First-principles data

α-Ga2O3 (R-3c, No. 167), interstitial F atom, charge -1, no free-carrier scattering, 1e20 defects/cm³, averaged over directions; PBEsol (partly with r2SCAN force constants) + T-matrix and Boltzmann transport (remark: the same calculation in r2SCAN missed its lab check on dopants that give free carriers; the defect's scattering is probably a little low); LTC at 300 K with the defect modelled as massless and altering only the interatomic force constants 14.4 W/(m K)
beta-SiC, Cr-for-C substitution, charge +2, 2 unpaired electrons, Cr relaxed off the site, like an interstitial beside a vacancy, no free-carrier scattering; PBEsol (partly with r2SCAN force constants) + T-matrix and Boltzmann transport (remark: the same calculation in r2SCAN missed its lab check on dopants that give free carriers; the defect's scattering is probably a little low; leaves out scattering by the defect's spin or reorientation; may not be converged in the phonon mesh; rough, as it's largely extrapolated to long waves; from a small supercell, whose images affect the defect strongly; the force constants are rough; sensitive to a small gap between the defect's levels); κL at 300 K with 1 × 10²¹ defects/cm³ 40.5 W/(m K)
ZnInGaO4 (R3m, No. 160), vanadium-for-Zn substitution, ordered model, charge +1, 2 unpaired electrons, no free-carrier scattering, 1e20 defects/cm³; r2SCAN + T-matrix and Boltzmann transport (remark: this method missed its lab check on dopants that give free carriers; the defect's scattering is probably a little low; leaves out scattering by the defect's spin or reorientation; the real, disordered material conducts heat much less well); phonon thermal conductivity normal to the c-axis at 300 K 25.8 W/(m K); κL ∥ c at 300 K 16.8 W/(m K)
β-Si3N4, H-for-N substitution, 2c (on the threefold axis) N site, charge -2, H relaxed off the site, like an interstitial beside a vacancy, no free-carrier scattering, 1e20 defects/cm³, averaged over directions; PBEsol (partly with r2SCAN force constants) + T-matrix and Boltzmann transport (remark: the same calculation in r2SCAN missed its lab check on dopants that give free carriers; the defect's scattering is probably a little low; this method makes the pure crystal's conductivity far too high; rough, as an atom is too loosely held to be harmonic); lattice thermal conductivity at 300 K with defect scattering from force-constant changes only 68.7 W/(m K)
α-Al2O3 (R-3c, No. 167), interstitial C atom, charge -2, no free-carrier scattering, 1e20 defects/cm³, averaged over directions; r2SCAN + T-matrix and Boltzmann transport (remark: this method missed its lab check on dopants that give free carriers; the defect's scattering is probably a little low); LTC at 300 K with the defect modelled as massless and altering only the interatomic force constants 27.8 W/(m K)